bare (010) surface of NiSi (space group Pnma, b < a and b < c), surface Ni atom (bonded to 4 Si, and to Cl and Ta of the adsorbate; 0.4 Å above the adsorbate-free surface's top heavy atom) beside reacted TaCl5 (split into Cl3Ta (on Ni and Si) and 2 × Cl (on Si)), adsorption density 0.89 nm⁻² by r2SCAN ΔSCF on r2SCAN+rVV10 geometries (remark: its lab check passed, but had no case like this; the thin slab distorts; the surface is metastable, as it has a lower form; its calibration, in a metal, may not carry over; other products may be lower) → core-level Ni 2p3/2 binding energy (from the Fermi level, calibrated to one measured line) 852.96 eV